Computed values

We ran r²SCAN+rVV10 on a free-standing (011) slab of polar orthorhombic (Pca21) HfO₂ with 8 cation layers (polar along c, each face carrying 2 × 2 F in place of 2 O per 37 Å²) (remark: not checked against measurements; includes the effect of the field from its faces' net charge) and found that its slab excess energy over the bulk crystal and isolated HF and H₂O at 0 K, divided by the combined area of both faces is -0.053 J m⁻² and its energy measured from bulk monoclinic (P21/c) and reservoirs of free HF and H₂O at 0 K is 29.5 meV per cation.
We ran r²SCAN+rVV10 on a free-standing (011) film of 3 cation layers cut from polar orthorhombic (Pca21) ZrO2 (polar axis c, bare, faces named by its polarization as cut) (remark: not checked against measurements; the film left that phase as it relaxed, and what it became depends on the search) and found that its slab energy in excess of the bulk crystal divided by the total area of both surfaces is 1.657 J m⁻², its E − E(bulk monoclinic P21/c) is 1338.9 meV per cation and its E_vac at the face with positive polarisation charge referenced to E_vac at the face with negative polarisation charge is -1.33 eV.
We ran r²SCAN on r²SCAN+rVV10 geometries on an unsupported 6-cation-layer Hf₀.₅Zr₀.₅O₂ (001) slab cleaved from the tetragonal P42/nmc phase (indexed on a 3.6 × 3.6 × 5.2 Å cell, Hf and Zr in alternate planes, with 1 × (3 O replaced by 2 N) on each face per 26 Å² cell) (remark: not checked against measurements; the film left that phase as it relaxed, and what it became depends on the search) and found that its slab excess energy over the bulk crystal and isolated NH₃ and H₂O at 0 K, divided by the combined area of both faces is 4.708 J m⁻², its energy measured from bulk monoclinic (P21/c) and reservoirs of free NH₃ and H₂O at 0 K is 1369.0 meV per cation, its energy of the substituted film plus released H₂O minus that of the bare film plus consumed NH₃, per 3 O replaced by 2 N is 5.249 eV and its absolute vacuum-level difference between the two surfaces is 0.00 eV.
When a free-standing (0001) film of 6 cation layers cut from wurtzite (P63mc) AlN (2×2 cell, with 2 × (Cl⁻ added on the positive face and H⁺ added on the negative face) per 33 Å² cell) is calculated with r²SCAN on r²SCAN+rVV10 geometries (remark: not checked against measurements; includes the effect of the field from its faces' net charge), the surface excess energy per unit area relative to the parent crystal and gaseous HCl at 0 K, averaged over both sides is 0.921 J m⁻², the formation energy from bulk wurtzite (P63mc) and free HCl molecules at 0 K is 159.7 meV per cation and the E_ads per charge pair put on the faces of the bare film by taking up HCl (negative if favourable) is -6.052 eV.